Cd₂Si₂SbPAs₂ [No. 5] | PET-OMAD-S (machine-learned potential) | volume 24 Å³ per atom
Li₆Mg₂Sr [No. 71] | HSE06 | calculated band gap 0.0 eV